[r2SCAN] Mo₂P₃F₃ in Cmmm, #65: lattice constant a = 8.615 Å, lattice constant b = 9.359 Å, lattice constant c = 4.014 Å, density = 3.508 g/cm³, mean distance to the nearest neighbour = 2.132 Å, shortest distance from Mo to its first shell of neighbours = 2.017 Å
[LAK] ordered Mo₀.₅W₀.₅O₃ in P4mm, #99, +1.5% biaxial strain in the (001) plane: energy relative to the unstrained cell = 7.550 meV/atom, mean in-plane stress, positive in tension = 5.809 GPa